First-principles data

Task: estimate the HSE06 hybrid DFT result for TaWNb8 (P-1, #2).
Answer: formation energy -0.02 eV per atom

Q: What does DFT (PBEsol) give for InGaAlBSb4 (Pm, #6)?
A: The formation energy is 0.16 eV per atom.

Q: What does rVV10 give for Ca2AuZn3 (R-3m, #166)?
A: The formation energy is -0.43 eV per atom.

Q: What does r2SCAN meta-GGA give for CdRu2Al3 (P4/mmm, #123)?
A: The formation energy is -0.51 eV per atom.

Q: What does DFT-LDA give for Mg2ZnCd2O5 (Imm2, #44)?
A: The formation energy is -1.84 eV per atom.

Task: estimate the r2SCAN meta-GGA result for Rb3LuBr4Cl2 (P-1).
Answer: formation energy -2.26 eV per atom

Task: estimate the revTPSS result for ZrAlC2 (P4/mmm, #123).
Answer: formation energy -0.12 eV per atom

Q: What does DFT (PBEsol) give for Cs2SbO3F (I4mm, #107)?
A: The formation energy is -1.80 eV per atom.

Q: What does DFT (PBEsol) give for Sr4CaCdO6 (C2/m)?
A: The formation energy is -2.54 eV per atom.

Q: What does PET-OMAD-S (machine-learned potential) give for ordered Mg0.5Zn0.5Cu (Fm-3m, #225)?
A: The formation energy is -0.09 eV per atom.

Q: What does LAK give for BaSrNi2O6 (Fm-3m, #225) (remark: doubtful: it includes the strain energy of another functional's geometry)?
A: The formation energy is -1.79 eV per atom.

Q: What does r2SCAN meta-GGA give for HfIrCuSn (I-4m2, #119)?
A: The formation energy is -0.49 eV per atom.

Task: estimate the r2SCAN+D3(BJ)-ATM result for KScTeSe (P1, #1) (remark: doubtful: it includes the strain energy of another functional's geometry).
Answer: formation energy -1.69 eV per atom

Task: estimate the DFT (PBEsol) result for Ga5B3As8 (R3m, #160).
Answer: formation energy -0.02 eV per atom

Task: estimate the OFR2 result for La2IrPd (Amm2, #38) (remark: doubtful: it includes the strain energy of another functional's geometry).
Answer: formation energy -0.81 eV per atom

Task: estimate the PET-OMat-S (machine-learned potential) result for CaYZn2Ge2 (P-3m1, #164).
Answer: formation energy -0.59 eV per atom

Task: estimate the PET-OMat-S (machine-learned potential) result for Rh2CuAl9 (P-3m1).
Answer: formation energy -0.34 eV per atom

Task: estimate the r2SCAN meta-GGA result for CdHgZn2Te4 (Cm, #8).
Answer: formation energy -0.45 eV per atom

Q: What does SevenNet-0 (machine-learned potential) give for La2AuZnSi2 (P-6m2, #187)?
A: The formation energy is -0.76 eV per atom.

Task: estimate the HSE06 hybrid DFT result for Al5P3BiSb (R3m, #160) (remark: doubtful: it includes the strain energy of another functional's geometry).
Answer: formation energy -0.39 eV per atom

In experiments on TiAl3 (I4/mmm), the formation enthalpy is -34 kcal/mol.
Task: estimate the MACE-MPA-0 (machine-learned potential) result for D022 TiAl3.
Answer: formation energy -0.41 eV per atom

Task: estimate the DFT-LDA result for Cs2LiRhF6 (P-3m1).
Answer: formation energy -2.57 eV per atom

Q: What does PET-OMat-S (machine-learned potential) give for GeSi11 (P-4m2)?
A: The formation energy is 0.01 eV per atom.

Q: What does DFT (PBEsol) give for SrZn2AlSi (I4mm, #107)?
A: The formation energy is -0.31 eV per atom.

Q: What does MS2 give for BaPtSe6 (P-1) (remark: doubtful: it includes the strain energy of another functional's geometry)?
A: The formation energy is -0.58 eV per atom.

Measurements on KAlO2 (Pbca) find a formation enthalpy of -1141 kJ/mol (298 K).
Task: estimate the r2SCAN meta-GGA result for KAlO2 (Pna2_1, #33).
Answer: formation energy -2.80 eV per atom

Task: estimate the HSE06 hybrid DFT result for ZrMo2N3 (P4/mmm, #123) (remark: doubtful: it includes the strain energy of another functional's geometry).
Answer: formation energy -0.57 eV per atom

Task: estimate the DFT-LDA result for BiAlO3 (R-3, #148) (remark: doubtful: it relaxed to a cell whose proportions differ from the given one's by over 8%).
Answer: formation energy -2.39 eV per atom

Task: estimate the mBEEF result for Nb2Pt3 (Immm, #71).
Answer: formation energy -0.78 eV per atom

Q: What does HSE06 hybrid DFT give for VMoO2 (R-3m, #166)?
A: The formation energy is -1.43 eV per atom.

Q: What does HSE06 hybrid DFT give for Cd2Zn2SeS3 (C2, #5)?
A: The formation energy is -0.85 eV per atom.

Q: What does r2SCAN meta-GGA give for Ti4Ru (I4/m, #87)?
A: The formation energy is -0.35 eV per atom.